Calculated properties

formula; system; method; remark; segregation energy from the film's middle (negative if favorable) [eV per Sm]
slab model of the orthorhombic Pca21 HfO₂ (001) surface (free-standing, 6 cation layers); polar axis c, 1×2 cell, with 2 × (OH⁻ added on the positive face and H⁺ added on the negative face), doped with 2 Sm for Hf and 1 O vacancy per 52 Å² cell, dopants in the outermost cation layer at the polarization's negative face; one-shot HSE06 on r2SCAN+rVV10 orbitals and geometries; "the same calculation in r2SCAN+rVV10 missed its lab check; the doped film is only metastable with the dopants in the middle"; -0.378